Task: estimate the hybrid DFT (HSE06) result for defect complex V_O + 2 F near the heterointerface of an amorphous HfO₂ film on amorphous InGa₃Zn₂O₈ (within non-crystalline InGa₃Zn₂O₈, 1.4 Å from interface no. 1) (remark: one site in one model; includes a wider rearrangement of the stack; a lower state of another sort isn't counted; a lower structure may be missing; not checked against measurements).
Answer: BE (positive if bound) vs. 2 separate interstitial F 5.4 Å into a-InGa₃Zn₂O₈, EF set at the a-InGa₃Zn₂O₈ VBM 1.25 eV and BE (positive if bound) vs. 2 separate interstitial F 5.4 Å into a-InGa₃Zn₂O₈, EF at the a-InGa₃Zn₂O₈ gap centre 1.25 eV

Task: estimate the harmonic transition-state theory on r²SCAN+rVV10//rev-vdW-DF2 result for the reaction Pt(CH3)3(Cp)* → Pt(CH3)2(Cp)* + CH3* on Si-terminated PtSi(011) (axes b < a < c) precovered with 5.7 I per nm² (1.58 nm² cell) (remark: the same calculation in rev-vdW-DF2 missed its lab check on clean surfaces' barriers; the surface itself rearranges; may be too fast, as any rise to the separated fragments isn't counted).
Answer: log10(kf/s⁻¹) at 200 °C 0.0, log10(kf/s⁻¹) at 300 °C 2.2, log10(kf/s⁻¹) at 400 °C 3.7 and log10 of the reactive sticking coefficient at 300 °C, neglecting site blocking by the layer -11.7

Q: What does HISS give for an Al vacancy near the interface of Si₃N₄ deposited on the polar faces of Al₀.₂₅Ga₀.₇₅N (3.9-Å depth in Al₀.₂₅Ga₀.₇₅N relative to interface 2, (0001̄) (N-polar) Al₀.₂₅Ga₀.₇₅N face adjoining Si₃N₄, bonded to 4 N atoms) (remark: one site in one model; shallow levels aren't counted; a nearby site is lower; a lower state of another sort isn't counted; the defect moves or rebonds away from this site)?
A: The q(EF = E_VBM), Al₀.₂₅Ga₀.₇₅N is 3 e and the stable charge state for the Fermi level at the Al₀.₂₅Ga₀.₇₅N conduction band minimum is -3 e.

Q: What does r²SCAN on HSE06 geometries give for Ga-site Sb (SbGa) in GaP (charge -1, spin 1/2, about C3v symmetry, nucleus: P with 4 Ga at 2.36 to 2.37 Å, 3.85 Å from the atom with the most spin, mean of 3 alike) (remark: the isotropic part lacks core polarization)?
A: The isotropic ³¹P hyperfine coupling constant is 54.5 MHz and the ³¹P anisotropic hyperfine coupling constant b (A∥ = a + 2b) is 1.97 MHz.

Task: estimate the DFT (r2SCAN) result for an O atom (bonded to 2 In and 1 Zn; 3.58 Å from the defect) at interstitial H (charge -1; as H on metal; nearest metals Zn at 1.7 Å, Zn at 2.0 Å, In at 2.0 Å, In at 2.8 Å and Zn at 3.3 Å) in a-In-Zn-O (cation ratio In:Zn = 1:2) (remark: such values missed their lab check; a learned potential made the glass; it may ionize in a larger cell; usually not the lowest form at this charge).
Answer: nuclear quadrupole coupling constant C_Q of ¹⁷O 4.46 MHz and quadrupole asymmetry parameter η 0.21

Task: estimate the hybrid DFT (HSE06) result for interstitial O next to interstitial O in HfO2 (Pca21) (charge -1, spin 1/2, about C1 symmetry, nucleus: O with 3 Hf at 2.04 to 2.17 Å, 2.51 Å from the atom with the most spin) (remark: this charge is never the stable one; the electron may be partly the host's own).
Answer: ¹⁷O principal hyperfine coupling constant (smallest in magnitude) -1.14 MHz, ¹⁷O HFC principal value Aii (second largest in magnitude) -1.20 MHz, largest-magnitude principal value of the ¹⁷O hyperfine tensor -18.0 MHz and core correction A1c to the ¹⁷O Fermi-contact hyperfine coupling 4.54 MHz

Q: What does vdW-DF2 give for tetrakis(dimethylamido)titanium on clean Al(111) (undissociated, 0.91 molecules/nm²) (remark: the same calculation in r2SCAN+rVV10 missed its lab check; partly dissociated, with a bond stretched by over 18%)?
A: The ΔE_ads (negative means binding) is -0.73 eV.

Task: estimate the hybrid DFT (HSE06) result for a Zn–Mg defect pair (ZnIn–MgIn) in c-In₂O₃ (charge -1, spin 1/2, on the In site with 6 O at a mean 2.18 Å and the In site with 6 O at a mean 2.19 Å, about C1 symmetry, nucleus: O with 1 Zn at 2.10 Å, 1 Mg at 2.12 Å and 2 In at 2.14 to 2.20 Å, 2.87 Å from the atom with the most spin) (remark: this charge is never the stable one).
Answer: ¹⁷O principal hyperfine coupling constant (smallest in magnitude) -0.02 MHz, ¹⁷O HFC principal value Aii (second largest in magnitude) 0.11 MHz, largest-magnitude principal value of the ¹⁷O hyperfine tensor -20.1 MHz and core correction A1c to the ¹⁷O Fermi-contact hyperfine coupling 5.60 MHz

Q: What does hybrid DFT (HSE06) give for Al on Si's site next to interstitial Cr in diamond cubic Si (Fd-3m) (in its lowest form at each charge)?
A: The defect relaxation volume in charge state +1 at EF = E_VBM is 12.5 Å^3, the V_rel (q = +1, EF = CBM) is 9.7 Å^3, the (dE_f/dε_∥)_min over orientations, (001) biaxial strain, tension positive, q = +1, EF = E_VBM is -116 meV/%, the maximum dE_f/dε over defect orientations for biaxial tensile strain in the (001) plane, q = +1, EF at the VBM is -56 meV/%, the rate of change of the formation energy with uniaxial-stress tensile strain along [110], q = +1, Fermi energy at the valence band edge, lowest value over orientations is -66 meV/% and the formation energy change per unit tensile strain under [110] uniaxial stress, highest value over orientations, q = +1, EF at the valence band maximum is -6 meV/%.

Task: estimate the ωB97M-V//r²SCAN+rVV10 result for pyridine adsorbed on GaN(10-10), with one F on each top Ga and one H on each top N (undissociated, 1.01 molecules/nm²) (remark: not checked against measurements).
Answer: ΔE_ads (negative means binding) -0.73 eV

Task: estimate the DFT (r2SCAN) result for In-site Ca (CaIn) in InAl₃P₄ (P4̄3m, No. 215) (ordered alloy).
Answer: shortest Ca–P separation, defect charge 0 2.69 Å, Δr(Ca) from the lattice site, q = 0 0.24 Å, shortest Ca–P separation, defect charge -1 2.69 Å and Δr(Ca) from the lattice site, q = -1 0.02 Å

Q: What does DFT (r2SCAN) give for vacancy-mediated migration of Cd in MoSi₂ (I4/mmm, No. 139) (Si-substitutional, in a pair with V_Si, rich limits at Δμi = 0 or zero vacancy formation energy, whichever is reached first, without other compounds) (remark: this method missed its lab check; may not be converged with the cell's size; diffusion in real samples may be far faster)?
A: The Ea for diffusion, equilibrium cv, Mo-rich is 2.64 eV and the Ea for diffusion, equilibrium cv, Si-rich is 3.34 eV.

Task: estimate the PBE0-D3(BJ)//ωB97X-D3(BJ) result for the gas-phase abstraction Rh(C2H4)2(acac) + Br → Rh(CH3C(O)CHC(CH2)O)(C2H4)2 + HBr (acac: acetylacetonate) (remark: the same calculation in ωB97M-V missed its lab check on activation energies; the saddle lies below the separated products).
Answer: activation enthalpy ΔH‡ at 298 K for the doublet pathway from isolated reactants 7.8 kJ/mol

Q: What does DD-r²SCAN + one-dimensional multiphonon theory with HSE06 coupling give for a vacancy–Ge defect pair (VO–GeAl) in sapphire (Al₂O₃) (total magnetic moment 1 μB for q = -2 and 0 μB for q = -3) (remark: the same atoms are lower as another defect; a lower electronic state was found; such values missed their lab check badly, and real capture can be far faster)?
A: The electron trapping cross-section at 300 K, direct multiphonon mechanism, trap charge -2 before capture is 8.9e-20 cm².

Q: What does HSE06 on r²SCAN geometries give for ZnTe (F-43m) with Ga on 6.25% of the Zn sites (1.1×10²¹ cm⁻³) (periodic array of neutral dopants, at the undoped r2SCAN+rVV10 lattice, no spin-orbit coupling) (remark: not checked against measurements)?
A: The calculated host Eg without dopants is 2.283 eV.

Task: estimate the DFT (PBEsol) result for N diffusion along the Σ7 (0001) twist grain boundary in hcp Ru (remark: the same calculation in r2SCAN missed its lab check).
Answer: energy of the segregated solute minus that at its most stable site in bulk Ru -1.51 eV

Task: estimate the r²SCAN-D4//ωB97X-D3(BJ) result for the gas-phase dissociative ionization e⁻ + ZrCl3(NMe2) → ZrCl3 + NMe2⁺ (rearranged) + 2 e⁻ (remark: not checked against measurements).
Answer: 0 K thermochemical threshold energy 9.68 eV

Q: What does PBE0-D3(BJ)//ωB97X-D3(BJ) give for the product complex of the gas-phase ligand exchange MoOF4 + Al(N(CH3)2)3 → MoO(N(CH3)2)F3 + Al(N(CH3)2)2F (spin singlet) (remark: not checked against measurements)?
A: The H_rel (298 K, separated reactants as zero) is -209.7 kJ/mol.

Task: estimate the DFT (LDA) result for polar orthorhombic (Pca21) Hf0.5Zr0.5O2 with C on 1.56% of the anion sites and compensating vacancies on 1.56% of the O sites (stress-free, one quasi-random Hf16Zr16CO62 cell, uniform polarization reversal through the tetragonal structure) (remark: the same calculation in r2SCAN+rVV10 missed its lab check; real films switch at far lower fields).
Answer: intrinsic Ec from the steepest slope of the path (forward) 9.3 MV/cm and intrinsic Ec from the steepest slope of the path (backward) 8.1 MV/cm

Task: estimate the transition-state theory on rev-vdW-DF2//r²SCAN+rVV10 result for the reaction O-AlMe2* + H2O → O-AlMe(OH)* + CH4 (co-reactant's ligand exchange; following O-H* + AlMe3 → O-AlMe2* + CH4; the grafted Al is bonded to one O and one OH of the surface) on hydroxylated (0001) surface of hexagonal La₂O₃ with 10.0 OH groups per nm² (1.20 nm² surface cell) (remark: r2SCAN+rVV10 missed its lab check on barriers; a higher saddle may lie on the way; the barrier may be largely the molecule's release from another site).
Answer: decadic logarithm of the rate per available site in 1/s, from the gas phase over the barrier, at 1 Torr and 200 °C -0.4, decadic logarithm of the rate per available site in 1/s, from the gas phase over the barrier, at 1 Torr and 300 °C 0.0, decadic logarithm of the rate per available site in 1/s, from the gas phase over the barrier, at 1 Torr and 400 °C 0.3, log10 k (s⁻¹) for barrier crossing from the adsorbed state, 100 °C -1.5, log10 k (s⁻¹) for barrier crossing from the adsorbed state, 200 °C 1.6 and log10 k (s⁻¹) for barrier crossing from the adsorbed state, 300 °C 3.6

Q: What does r²SCAN+rVV10 give for the band of the Si-O stretch of O bonded to Ga and Si (one mode per cell) at the reacting site after the step O-H* + GaMe3 → O-GaMe2* + CH4 on α-cristobalite SiO₂(101) with a single-silanol density of 4.9 nm⁻² (cell area 1.6 nm²) (remark: the product may have lower forms)?
A: The share of the assigned vibration in the band is 80 %.

Task: estimate the transition-state theory on r²SCAN+rVV10 result for the reaction Ga(CH3)3(g) → Ga(CH3)2* + CH3* (dissociative adsorption; Ga(CH3)2 goes to the P atom and CH3 to the In atom) at two bonded surface atoms (bare In and bare P) on clean InP (111)A substrate with the (2×2) surface structure (1.80 nm² surface cell) (remark: this method missed its lab check on barriers).
Answer: decadic logarithm of the rate per available site in 1/s, from the gas phase over the barrier, at 1 Torr and 400 °C 3.7, decadic logarithm of the rate per available site in 1/s, from the gas phase over the barrier, at 1 Torr and 550 °C 2.9, decadic logarithm of the rate per available site in 1/s, from the gas phase over the barrier, at 1 Torr and 700 °C 2.4, log10 k (s⁻¹) for barrier crossing from the adsorbed state, 400 °C 10.4, log10 k (s⁻¹) for barrier crossing from the adsorbed state, 550 °C 10.6 and log10 k (s⁻¹) for barrier crossing from the adsorbed state, 700 °C 10.8

Task: estimate the RPBE//rev-vdW-DF2 result for F loss from WF₆* to form WF₅* and F* on the Si-terminated (112) facet of tetragonal-phase WSi₂ already carrying 14.5 Si adatoms per nm² (surface cell area 1.24 nm²) (remark: the search may have missed a lower arrangement of the layer; the saddle is mainly another motion than the bond's breaking).
Answer: apparent activation barrier, referenced to the gas-phase reactant 0.35 eV

Task: estimate the r²SCAN on HSE06 geometries result for Mn on Zr's site in monoclinic ZrO2 (P21/c) (charge -1, spin 2, about C1 symmetry, nucleus: O with 1 Mn at 1.89 Å and 2 Zr at 2.06 to 2.15 Å, 1.89 Å from the atom with the most spin) (remark: in a test radical the isotropic part was over 25% off the all-electron value).
Answer: a_iso(¹⁷O) -0.30 MHz and anisotropic ¹⁷O hyperfine coupling constant b (A∥ = a + 2b) 2.16 MHz